compound; space group; system; theory; remark; result
4H-SiC; P63mc; Tc on Si's site, in its lowest form at each charge; HSE06; "its two charges lie on unlike sites or axes; not checked against measurements"; "transition level above valence band (0/-1) 2.38 eV; pressure coefficient of the transition level's height above the valence band (0/-1) 5 meV/GPa; pressure coefficient of the transition level's depth below the conduction band (0/-1) -2 meV/GPa"
clean Al(100) surface after uptake of 9.4 Cl atoms/nm²; -; removal of one surface atom as AlCl2(g), in-plane supercell area: 1.27 nm2; rev-vdW-DF2//r²SCAN+rVV10; "not checked against measurements; a rebuilt layer, which a real surface needn't reach; an upper bound"; removal energy (at the easiest site found, with any ligands taken from the surface) 2.31 eV
V_O-2H complex in a-InGaO with In:Ga = 1:2; -; -; DD-PBE0; "a learned potential made the glass; not checked against measurements; a larger cell would probably lower r2SCAN's barrier at some sites"; "standard deviation over sites of the lowest single-hop barrier (charge 0, from two H on metals to H2) 0.60 eV; standard deviation over sites of the lowest single-hop barrier (charge 0, from two H on metals to one H on metal and a hydroxyl) 0.68 eV"
amorphous indium zinc oxide with an atomic In:Zn ratio of 1:3; -; Zn atom (bonded to 5 O at 1.98 to 2.40 Å), sample 2, generated by quenching, no defect introduced; r²SCAN; "such values missed their lab check; a learned potential made the glass"; "quadrupole coupling C_Q of ⁶⁷Zn 19.1 MHz; field-gradient asymmetry η 0.46"
wurtzite gallium nitride; -; interstitial Pt atom, overall spin moment 0 μB when the defect charge is +4, 1 μB when it is +3; DD-r²SCAN; "one charge is never the lowest (negative U); such values missed their lab check"; "vertical emission energy if radiative (electron capture at charge +4) 2.36 eV; vertical photoionization energy (hole release from charge +4) 1.33 eV"
gas-phase dissociative electron attachment e⁻ + Pt(MeCp)Me2 → Pt(MeCp)Me⁻ (rearranged) + CH3; -; -; r²SCAN-D4//ωB97X-D3(BJ); not checked against measurements; thermochemical threshold energy at 0 K 0.94 eV
180° DW on (110) in o-ZrO2 (Pca21); -; with the tetragonal pattern kept and the polar layers in register; r²SCAN+rVV10; not checked against measurements; "wall energy 285.9 mJ/m²; barrier for the whole wall to move one step (with oxygen crossing the cation plane) 687.0 mJ/m²; change in polarization across the wall (with oxygen crossing the cation plane) 132.8 μC/cm²; expansion across the wall 2 pm"
the reactant complex of the gas-phase reaction Ru(C6H6)(chd) + Si(O)(OSiH3)3 → Ru(cyclo[CH2CHCHCHCHCH])(C6H6) + Si(OH)(OSiH3)3; -; "doublet; second reactant: a molecular model of a non-bridging oxygen, which is an Si-O radical; surface modeled: silica; chd: 1,3-cyclohexadiene"; ωB97X-D3(BJ); -; "entropy at 298 K and 1 bar relative to the separated reactants -201.6 J/(mol K); Ru-O distance (additional bond between the two reactants) 2.00 Å; Ru-O Mayer bond order (additional bond between the two reactants) 0.46; total Hirshfeld charge on the first reactant's atoms 0.47 e; net spin population on the first reactant's atoms 0.96"
bare Cu(111) surface; -; "reaction [C4H10N]* + Hf(NMe2)4 → NMe2* + [C4H10N]Hf(NMe2)3 (Hf(NMe2)4 = tetrakis(dimethylamido)hafnium) at a full inhibitor layer of butylamine (bound by BuNH2 → C4H10N* + ½ H2; 6.1 per nm²), less one molecule per cell,, 1.48 nm² surface unit cell, gas-phase pressure of 10 Pa"; transition-state theory on optB88-vdW//r²SCAN+rVV10; "not checked against measurements; a higher saddle may lie on the way; an inhibitor lifts off the surface, over an unknown barrier; from a constrained structure, not a true saddle; includes a rearrangement of the surface; the top may be a constrained point on the way into the layer; with estimated vibrations"; "log10 of the net rate per site in s⁻¹, ignoring competing reactions (150 °C) -16.4; log10 of the net rate per site in s⁻¹, ignoring competing reactions (250 °C) -14.3; log10 of the net rate per site in s⁻¹, ignoring competing reactions (350 °C) -12.8"
iPr-amd adsorbed on Co/Si-terminated CoSi2(110); -; iPr-amd: N,N'-diisopropylacetamidinate; r²SCAN+rVV10//rev-vdW-DF2; the same calculation in rev-vdW-DF2 missed its lab check; formation energy (against CH4(g), NH3(g) and H2(g)) 5.77 eV
bare Ru(0001) surface; -; "reaction SiMe2Cl2 → SiC2H6* + Cl* + Cl* (in which further bonds part too; SiMe2Cl2 = dichlorodimethylsilane), 1.01 nm² surface unit cell, gas-phase pressure of 10 Pa"; transition-state theory on rev-vdW-DF2//r²SCAN+rVV10; "this method missed its lab check on sticking probabilities; with estimated vibrations"; log10 of the rate constant of the reaction from the adsorbed state in s⁻¹ (250 °C) 7.8
MeC(NMe)2* + NH3* → MeC(NMe)(NHMe)* + NH2* on Rh(111); -; HMe-amd: N,N'-dimethylacetamidine, Me-amd: N,N'-dimethylacetamidinate; RPBE//rev-vdW-DF2; -; activation barrier from the separately adsorbed reactants 1.14 eV
Si–Si bond scission by OH⁻ in water for the silicon model cluster SiH2(OH)–Si(SiH3)3; -; associative attack at 1 molar etchant, with 3 more water molecules included explicitly; r²SCAN-D4/SMD//B3LYP-D4; this method missed its lab check; "Gibbs energy of the reactant complex relative to the separated reactants (25 °C) -23.9 kJ/mol; Gibbs energy of the first transition state relative to the separated reactants (Si-O forms, 25 °C) 33.3 kJ/mol; Gibbs energy of the first intermediate relative to the separated reactants (adduct, 25 °C) -0.6 kJ/mol; Gibbs energy of the second intermediate relative to the separated reactants (with the bond broken and a new group on the center, 25 °C) -44.6 kJ/mol; Gibbs energy of the third transition state relative to the separated reactants (H transfer, 25 °C) -35.4 kJ/mol; Gibbs energy of the product complex relative to the separated reactants (25 °C) -88.9 kJ/mol"
trisilylamine adsorbed on bare α-Al2O3(0001); -; intact molecule, surface coverage 0.73 nm^-2; r²SCAN+rVV10; at best metastable, as a reacted form is lower in r2SCAN+rVV10; "shortest bond from adsorbate N to surface Al 1.89 Å; shortest bond from adsorbate Si to surface O 1.71 Å; shortest bond from adsorbate H to surface Al 1.70 Å; largest change in Si-N bond length on adsorption 0.300 Å; largest change in Si-H bond length on adsorption 0.215 Å"
Si2N2O; Cmc21; C on N's site next to a vacancy of O, charge 0, spin 1/2, about C1 symmetry, nucleus: Si with 3 N at 1.74 to 1.76 Å, 3.9 Å from the atom with the most spin; HSE06; the isotropic part lacks core polarization; "principal ²⁹Si hyperfine value (smallest in size) -30.2 MHz; principal ²⁹Si hyperfine value (middle in size) -30.4 MHz; principal ²⁹Si hyperfine value (largest in size) -38.3 MHz"
•Si≡N3 defect near the Si3N4/GaN(1-100) interface; -; 5.0 Å into the amorphous Si3N4 from interface 2, total charge 0, reaction: Si• + H2 → Si-H + H; HISS; "one path at one site in one model; the bonds that change differ from those named; the released atom ends up bonded, not free; an end point may not be fully relaxed; not checked against measurements"; forward barrier 0.42 eV
β-silicon nitride; -; Al atom occupying a Si lattice site next to an interstitial O atom, charge 0, spin 1/2, about C1 symmetry, nucleus: Si with 4 N at 1.73 to 1.74 Å, 3.29 Å from the atom with the most spin; PBEsol on HSE06 geometries; -; net spin on the atom (in its Voronoi cell) 0.007 electrons
polar Pca2_1 Hf0.5Zr0.5O2(001) slab between the (110) faces of two tungsten electrodes shorted together; -; thickness 8 cation layers, ordered alloy, bcc-W strained to the film's in-plane lattice, single domain, abrupt interfaces, cubic fluorite as the polarization reference, top interface enriched by 1/2 N per outermost cation, polarization pointing down; TASK on r²SCAN+rVV10 geometries; not checked against measurements; out-of-plane electric field in the film (negative if it opposes the polarization) 0.6 MV/cm
dissociation of SiI3OC(CH3)(CHC(CH3)(O))* into acac* and SiI3* on Si-terminated NiSi2(111); -; acac: acetylacetonate; RPBE//rev-vdW-DF2; "not checked against measurements; a lower, chelated state may have been missed"; reaction energy (each species adsorbed separately) -0.44 eV
amorphous InGaZnO4 of low density (5.53 g/cm³); -; O atom (bonded to 1 In, 2 Ga and 1 Zn at 1.88 to 2.16 Å), defect-free, quenched sample 3; HSE06 on r²SCAN geometries; "such values missed their lab check; a learned potential made the glass"; quadrupole coupling C_Q of ¹⁷O 2.38 MHz
Mo(110) with half a monolayer of O adsorbed at three-fold hollows in a (2×1) pattern; -; "surface Mo atom (bonded to H, O and 10 Mo, and to Br of the adsorbate; 1.1 Å below the adsorbate-free surface's top heavy atom) beside reacted HBr (split into Br (on Mo) and H (on Mo)), surface coverage 0.89 nm⁻²"; RPBE ΔSCF on r²SCAN+rVV10 geometries; other products may be lower; "core-level Mo 3d5/2 binding energy (from the Fermi level, calibrated to one measured line) 228.20 eV; core-level Mo 3d5/2 binding-energy shift (relative to the substrate's own line) 0.31 eV"
the gas-phase dissociative electron attachment e⁻ + Hf(MeCp)2Me → Hf(MeCp)2⁻ + CH3; -; -; r²SCAN-D4//ωB97X-D3(BJ); not checked against measurements; thermochemical threshold energy at 0 K 2.69 eV
neutral Ba atom interacting with a neutral La atom in vacuum; -; pair energy minus the sum of the isolated-atom energies, lowest state found; scalar-relativistic r²SCAN; not checked against measurements; "interaction energy (0.35 Å apart) 11016.8 eV; interaction energy (0.4 Å apart) 7588.2 eV; interaction energy (0.45 Å apart) 5405.5 eV; interaction energy (0.5 Å apart) 3829.7 eV; interaction energy (0.6 Å apart) 2088.8 eV; interaction energy (0.7 Å apart) 1265.9 eV"
electron-induced dipolar dissociation (DD) of an isolated In(SH) molecule into In⁺ and [SH]⁻; -; -; CCSD(T)//ωB97X-D3(BJ); not checked against measurements; thermochemical threshold energy at 0 K 6.69 eV